Calculated properties

P6/mmm SrAg5(10-10) on P63/mmc Tl(10-10) by r2SCAN+rVV10 => interface separation energy 1.26 J m-2, shortest distance across the interface 2.89 angstrom, contact potential 0.68 eV
Pnma Ru2Si(100) on R3m BaTiO3(11-20) by r2SCAN+rVV10 (remark: this method failed a lab check: work of separation) => interface separation energy 1.66 J m-2
I41/a AgTcO4(001) on 4H SiC(11-20) by r2SCAN+rVV10 => interface separation energy 2.41 J m-2, shortest distance across the interface 1.64 angstrom, interface dipole Δ -0.21 eV
Au(001)/B-terminated ScB2(0001) interface by r2SCAN+rVV10 => work of interfacial separation per unit area 3.03 J m-2, W_ad (capped at 2γ_metal) 2.79 J m-2, contact angle 0 °, equilibrium interfacial distance d_0 2.07 angstrom